r2SCAN+rVV10 predicts that C₁₆H₂₂N₈NiO₁₀ [P1̄] has an average QTAIM atomic volume of Ni of 8.8 Å^3, an average QTAIM atomic volume of C of 9.7 Å^3, an average QTAIM atomic volume of O of 16.8 Å^3, an average QTAIM atomic volume of N of 12.3 Å^3 and an average QTAIM atomic volume of H of 3.5 Å^3.
r²SCAN predicts that LaMg₅Rh₆ [Cmmm] has an average QTAIM atomic volume of La of 18.0 Å^3, an average QTAIM atomic volume of Mg of 5.4 Å^3 and an average QTAIM atomic volume of Rh of 24.4 Å^3.
r²SCAN gives CaIn₃ [P6₃/mmc] an average QTAIM atomic volume of Ca of 14.9 Å^3 and an average QTAIM atomic volume of In of 29.6 Å^3.
r²SCAN gives ordered Ba₃.₅Ca₀.₅IrO₆ [R32] an average QTAIM atomic volume of Ba of 23.5 Å^3, an average QTAIM atomic volume of Ca of 12.4 Å^3, an average QTAIM atomic volume of Ir of 12.2 Å^3 and an average QTAIM atomic volume of O of 14.1 Å^3.
r²SCAN predicts that CsCl-type GdRh has an average QTAIM atomic volume of Gd of 16.7 Å^3 and an average QTAIM atomic volume of Rh of 24.3 Å^3.
r²SCAN gives Ni₂Pt [I4₁/amd] an average QTAIM atomic volume of Ni of 10.2 Å^3 and an average QTAIM atomic volume of Pt of 16.5 Å^3.
r²SCAN gives Hf₄Rh₅Pt [C2/m] an average QTAIM atomic volume of Hf of 12.5 Å^3, an average QTAIM atomic volume of Rh of 18.8 Å^3 and an average QTAIM atomic volume of Pt of 21.1 Å^3.
r²SCAN predicts that Ca2Ir2Zn3 [C2/m] has an average QTAIM atomic volume of Ca of 14.3 Å^3, an average QTAIM atomic volume of Ir of 27.3 Å^3 and an average QTAIM atomic volume of Zn of 17.4 Å^3.